Calculated properties

formula; symmetry; case; method; remark; result
Zr6FeGa2; P-62m; (0001) surface, ending in half a plane of Zr3Fe over Zr3Ga2; r²SCAN; -; magnetic moment within the atomic spheres of the uppermost Fe atoms 2.38 Bohr magnetons
Co2Pt; C2/m; (100) surface, ending in half a plane of Co over CoPt; r²SCAN; -; "magnetic moment within the atomic spheres of the uppermost Co atoms 2.11 Bohr magnetons; magnetic moment within the atomic spheres of the uppermost Pt atoms 0.36 Bohr magnetons"
(1 1 0) tetragonal CoN2Sr2 surface; No. 139; terminated by CoN2Sr2 over CoN2Sr2; r²SCAN; -; magnetic moment within the atomic spheres of the uppermost Co atoms 2.09 Bohr magnetons
(0 1 0) thortveitite-type As2Ni2O7 surface; -; terminated by Ni over 2 O; r2SCAN+U; -; magnetic moment within the atomic spheres of the uppermost Ni atoms 1.63 Bohr magnetons
(0 1 0) monoclinic Ag3F8 surface; No. 14; terminated by F over Ag and F; r²SCAN; -; magnetic moment within the atomic spheres of the uppermost Ag atoms 0.00 Bohr magnetons
(1 0 0) orthoferrite FeO3Tb surface; -; terminated by 2 O over Tb; r2SCAN+U; 4f moments left out; magnetic moment within the atomic spheres of the uppermost Fe atoms 3.77 Bohr magnetons
(1 0 0) monoclinic CoHfNbSi2 surface; No. 12; terminated by Hf over Si; r²SCAN; -; magnetic moment within the atomic spheres of the uppermost Co atoms 1.42 Bohr magnetons
(1 0 1) tetragonal Co2Ge2Sr surface; No. 139; terminated by a half layer of Sr over Co; r²SCAN; -; magnetic moment within the atomic spheres of the uppermost Co atoms 1.64 Bohr magnetons
(1 1 1) orthorhombic Ba2Cu3LiO6 surface; No. 69; terminated by O over LiCu2O3; r²SCAN; -; magnetic moment within the atomic spheres of the uppermost Cu atoms 0.05 Bohr magnetons
(1 0 0) orthorhombic F2NiO4 surface; No. 29; terminated by O over O and O; r2SCAN+rVV10; -; "magnetic moment within the atomic spheres of the uppermost O atoms 0.56 Bohr magnetons; magnetic moment within the atomic spheres of the uppermost Ni atoms 1.40 Bohr magnetons"
(1 0 1) tetragonal InMgSc6 surface; No. 123; terminated by a half layer of ScMg over 2 Sc; r²SCAN; -; magnetic moment within the atomic spheres of the uppermost Sc atoms 0.74 Bohr magnetons
(1 0 1) tetragonal InTi2V surface; No. 123; terminated by a half layer of V over Ti; r²SCAN; -; magnetic moment within the atomic spheres of the uppermost V atoms 2.32 Bohr magnetons
(0 0 1) orthorhombic BaCuO2 surface; No. 63; terminated by BaCuO2 over BaCuO2, pattern: 1 of 2 that end so; r²SCAN; -; magnetic moment within the atomic spheres of the uppermost Cu atoms 0.37 Bohr magnetons
(10-14) hexagonal Fe2ILa2 surface; No. 194; terminated by Fe2I over 2 La; r2SCAN+rVV10; -; magnetic moment within the atomic spheres of the uppermost Fe atoms 2.56 Bohr magnetons
(0 1 0) monoclinic Gd2MoO6 surface; No. 15; terminated by 2 O over 2 O, 2 O and 3 Gd; r²SCAN; -; magnetic moment within the atomic spheres of the uppermost Gd atoms 6.75 Bohr magnetons
(0 0 1) orthorhombic perovskite CrO3Sc surface; -; terminated by O over 2 O and Sc; r2SCAN+U; -; magnetic moment within the atomic spheres of the uppermost Cr atoms 2.31 Bohr magnetons